formula & space group & system & functional & remark & result \\
\hline
TaWSe$_4$ & No. 187 & - & LAK & - & near-Fermi-level density of states (DOS, window half-width ≈ 0.2 eV) 0.396 states/eV per atom \\
AgGaSeTe & No. 8 & - & PBEsol+D3(BJ) & - & near-Fermi-level density of states (DOS, window half-width ≈ 0.2 eV) 0.425 states/eV per atom; mean carrier speed at the Fermi energy 6.477 10⁵ m/s \\
SbAgSn$_2$Al$_2$ & No. 187 & under 1.5 GPa pressure & DFT-LDA & doubtful & near-Fermi-level density of states (DOS, window half-width ≈ 0.2 eV) 0.341 states/eV per atom \\
SrSnSe$_3$ & No. 194 & - & rSCAN & - & near-Fermi-level density of states (DOS, window half-width ≈ 0.2 eV) 0.353 states/eV per atom \\
Ta4Ru2N3 & C2/m & - & LDA (VWN) & - & near-Fermi-level density of states (DOS, window half-width ≈ 0.2 eV) 0.599 states/eV per atom \\
In$_2$BNAs$_2$ & No. 156 & under 4.5 GPa pressure & GGA-PBE & - & near-Fermi-level density of states (DOS, window half-width ≈ 0.2 eV) 0.333 states/eV per atom \\
LaCu$_2$ & No. 191 & - & GGA-PBE & - & near-Fermi-level density of states (DOS, window half-width ≈ 0.2 eV) 0.630 states/eV per atom; mean carrier speed at the Fermi energy 5.324 10⁵ m/s \\
AgSn$_3$ & No. 221 & shear strain of +4.5% between the [001] and [110] directions & r²SCAN & doubtful & near-Fermi-level density of states (DOS, window half-width ≈ 0.2 eV) 0.361 states/eV per atom; strain energy 2.480 meV atom⁻¹ \\
hexagonal close-packed zinc & - & - & GGA-PBE & - & near-Fermi-level density of states (DOS, window half-width ≈ 0.2 eV) 0.194 states/eV per atom; mean carrier speed at the Fermi energy 14.64 10⁵ m/s \\
Nb$_4$V$_2$C$_3$ & No. 12 & - & GGA-PBEsol & - & near-Fermi-level density of states (DOS, window half-width ≈ 0.2 eV) 0.574 states/eV per atom \\
Cs$_3$Sr & No. 221 & keeping the Rb$_3$Sr lattice & optB88-vdW & - & near-Fermi-level density of states (DOS, window half-width ≈ 0.2 eV) 1.348 states/eV per atom; mean carrier speed at the Fermi energy 2.762 10⁵ m/s; Hill-averaged shear modulus G$_H$ 2.25 GPa; Young's modulus E in the Hill approximation 5.71 GPa; elastic constant C$_{11}$ 5.43 GPa; elastic constant C$_{12}$ 3.44 GPa \\
Ni$_3$Sn$_2$Sb$_2$ & No. 8 & biaxial ε$_∥$ = +2%, (001) plane & DFT-LDA & - & near-Fermi-level density of states (DOS, window half-width ≈ 0.2 eV) 0.427 states/eV per atom; strain energy 7.676 meV atom⁻¹; average in-plane stress (tensile positive) 3.466 GPa \\